First-principles data

| Formula | Space group | Case | Functional | Remark | EA [eV] |
|---|---|---|---|---|---|
| H$_2$P$_2$ZrO$_6$ | - | N replacing O in a sheet, 1-in-18 replacement | r²SCAN+rVV10 | doubtful | 4.8 |
| (10$\bar{1}$0)-oriented CsKNaP surface | P$\bar{3}$m1, trigonal | d$_{slab}$ = 4.5 Å | r²SCAN+D3(BJ) | - | 1.4 |
| (110)-oriented Al$_2$Se$_3$ surface | Imm2, orthorhombic | d$_{slab}$ = 18.1 Å | DFT (r2SCAN) | - | 3.9 |
| Eu2PI | R-3m | (11-20) surface, 4.3 Å film | DFT (r2SCAN) | - | 2.0 |
| (010)-oriented FrZnI$_3$ surface | Cmc2$_1$, orthorhombic | d$_{slab}$ = 22.1 Å | DFT (r2SCAN) | - | 2.6 |
| NiBi$_2$F$_8$ | - | ultrathin sheet | HISS | - | 3.7 |
| (100)-oriented Rb$_2$CdF$_2$Cl$_2$ surface | I4/mmm, tetragonal | d$_{slab}$ = 4.6 Å | r²SCAN+D3(BJ)-ATM | - | 1.9 |
| (010)-oriented SnGe$_5$ surface | P2$_1$/m, monoclinic | H-passivated thin film, t = 8.2 Å | DFT (r2SCAN) | - | 3.4 |
| ScBiSe3 | P21/m | (100) surface, 13.0 Å film | DFT-LDA | - | 5.4 |
| (001)-oriented MgNb$_2$S$_4$ surface | Pnnm, orthorhombic | d$_{slab}$ = 6.7 Å | DFT (r2SCAN) | - | 4.0 |
| ScAgF4 | P21/c | (010) surface, 10.3 Å film | MS-PBEl | - | 3.7 |
| (110)-oriented pyrite-type PbO$_2$ surface | Pa$\bar{3}$, cubic | d$_{slab}$ = 5.7 Å | hybrid DFT (HSE06) | - | 6.4 |
| Mo2SSeTe2 | - | 2D form | hybrid DFT (HSE06) | doubtful | 3.7 |
| (100)-oriented BaZnO$_2$ surface | Pnma, orthorhombic | d$_{slab}$ = 6.0 Å | DFT (r2SCAN) | - | 1.3 |
| SnPO$_3$F | P2$_1$/c, monoclinic | ultrathin sheet, 2-layer | vdW-DF-cx | - | 3.2 |
| (010)-oriented SrAgCrTe$_3$ surface | P2$_1$/m, monoclinic | d$_{slab}$ = 8.4 Å | HSEsol | - | 4.5 |
| (010)-oriented K$_2$SrCd$_2$O$_4$ surface | C2/m, monoclinic | d$_{slab}$ = 7.4 Å | DFT (r2SCAN) | - | 2.1 |
| (010)-oriented Ti$_2$N$_2$S surface | Cmc2$_1$, orthorhombic | d$_{slab}$ = 8.9 Å | DFT (r2SCAN) | - | 3.9 |
| IrSF | - | ultrathin sheet | DFT (PBEsol) | doubtful | 3.9 |
| (110)-oriented Cd$_2$SPo surface | I$\bar{4}$2d, tetragonal | d$_{slab}$ = 8.9 Å | optB88-vdW | - | 4.1 |
| (11$\bar{2}$0)-oriented CdZn$_4$S$_2$Se$_3$ surface | R3m, rhombohedral | d$_{slab}$ = 6.0 Å | mBEEF | - | 3.8 |
| (11$\bar{2}$0)-oriented InGa$_3$PAs$_3$ surface | R3m, rhombohedral | d$_{slab}$ = 8.1 Å | DFT (r2SCAN) | - | 3.9 |
| InGaSe3 | P21/m | sheet, 2 layers | rVV10 | - | 4.9 |
| (010)-oriented AlNbO$_4$ surface | C2/c, monoclinic | d$_{slab}$ = 10.1 Å | hybrid DFT (HSE06) | - | 3.5 |
| (100)-oriented Sr$_5$N$_2$S$_2$ surface | C2/m, monoclinic | d$_{slab}$ = 11.3 Å | r²SCAN+D3(BJ)+SOC | - | 1.9 |
| (001)-oriented LiAlSi$_2$O$_6$ surface | C2/c, monoclinic | d$_{slab}$ = 9.8 Å | HISS | - | 2.0 |
| CaAl2Te4 | - | (100) film, about 12 Å thick (on the ordered crystal's own axes), with S for the outermost Te | hybrid DFT (HSE06) | - | 3.4 |
| (100)-oriented Na$_2$SrCoO$_4$ surface | I$\bar{4}$, tetragonal | d$_{slab}$ = 8.5 Å | hybrid DFT (HSE06) | - | 4.2 |
| (010)-oriented Cs$_5$H$_4$Br surface | C2/m, monoclinic | d$_{slab}$ = 9.1 Å | DFT (r2SCAN) | - | 0.5 |
| (10$\bar{1}$0)-oriented Ga$_6$SbAs$_5$ surface | P31m, trigonal | d$_{slab}$ = 12.1 Å | HSE06@PBE | - | 3.6 |
| Rb2NaCrF6 | Fm-3m | (110) surface, 8.9 Å film | HISS | - | 1.7 |
| cotunnite-type MnF2 | Pnma | (001) surface, 3.4 Å film | vdW-DF2 | not the ground state | 4.2 |